rutile polymorph of TiO₂, (100) film clamped to the lattice of RhO2, space group Pnn2, the ideal rutile cell's axes, single domain at 0 K and fixed strain by r2SCAN+rVV10 with PBEsol's Born charges and ε∞ (remark: this method missed its lab check; the cell is polar, so this may be a frozen ferroelectric's response; undoped rutile TiO2 comes out much too soft) -> large-signal εr (E ⊥ film plane, ±1 MV/cm) 156, out-of-plane ΔP at 1 MV/cm 13.76 μC/cm², out-of-plane energy storage density at 1 MV/cm 7.01 J/cm³
the aqueous cleavage of the Si-O bond of Si(OSiH3)(OH)F-OSiH3 (a cluster model of SiO2) by water (helped by H3PO4), 3 further explicit waters, etchant at 1 mol/L, associative path by LC-ωPBE-D3(BJ)/SMD//B3LYP-D4 (remark: this method missed its lab check) -> Gibbs energy of activation at 25 °C taken as the largest increase from the reactants or any preceding minimum 66.0 kJ mol⁻¹, log₁₀(k_TST/s⁻¹) per bond (25 °C, [etchant] = 1 M) 1.2